Q: What does DD-r2SCANH with spin-orbit coupling give for Sr2NH in R-3m?
A: The E_g^dir − E_g (DD-r2SCANH) is 0.00 eV.

Q: What does DD-r2SCANH with spin-orbit coupling give for monoclinic CaBr2O4 in C2/m?
A: The E_g^dir − E_g (DD-r2SCANH) is 0.06 eV.

Q: What does DD-r2SCANH with spin-orbit coupling give for orthorhombic BeGeN2 in Pmc21?
A: The E_g^dir − E_g (DD-r2SCANH) is 0.00 eV.

Task: estimate the DD-r2SCANH result for orthorhombic NaScTi2O6 in Pmn21.
Answer: E_g^dir − E_g (DD-r2SCANH) 0.04 eV

Task: estimate the DD-r2SCANH with spin-orbit coupling result for tetragonal barium dioxide.
Answer: E_g^dir − E_g (DD-r2SCANH) 0.00 eV

Task: estimate the DD-r2SCANH with spin-orbit coupling result for tetragonal Sr2H2IBr in P4mm.
Answer: E_g^dir − E_g (DD-r2SCANH) 0.02 eV

Q: What does DD-r2SCANH with spin-orbit coupling give for rhombohedral SnF3 in R-3?
A: The E_g^dir − E_g (DD-r2SCANH) is 0.27 eV.

Q: What does DD-r2SCANH with spin-orbit coupling give for Sr3(BO3)2 in R-3c?
A: The E_g^dir − E_g (DD-r2SCANH) is 0.03 eV.